SrCa2Se3 in Immm by r2SCAN+rVV10 → avg. Bader vol. (Sr) 18.6 Å^3, avg. Bader vol. (Ca) 14.1 Å^3, avg. Bader vol. (Se) 39.1 Å^3
Sc4Pd2ZnAl in R-3m by r2SCAN → volume 18.5 Å^3/atom
Sc6RhPd2 in Immm by r2SCAN → ρλ along the worst axis 42.1 ×10⁻¹⁶ Ω m², charge-current spin polarization Pj -28 %
Ca3Mg2Al4 in C2/m by r2SCAN → width of the hyperbolic region 0.00 eV, ⟨ε2^inter⟩ (800–2500 nm) 31
chalcopyrite copper iron sulfide by r2SCAN → AFM ordering temperature (TN) 718 K, mean-field critical temperature 1130 K, paramagnetic Curie–Weiss temperature -1130 K, magnon bandwidth W 150 meV, maximum magnon velocity 60 km s⁻¹, lowest magnon velocity 35 km s⁻¹; vs lab value: Néel temperature = 550 °C (chalcopyrite)
RbBaZnF6 in Imma by r2SCAN → magnetic moment 0.00 Bohr magnetons per atom
RuCuZn3 in Cmcm by r2SCAN → 450 nm reflectance 48 %, 550 nm reflectance 49 %, 633 nm reflectance 53 %, 650 nm reflectance 54 %
CoIrZnGa in F-43m by r2SCAN → electronic density of states at the Fermi level N(EF) 0.23 per eV per atom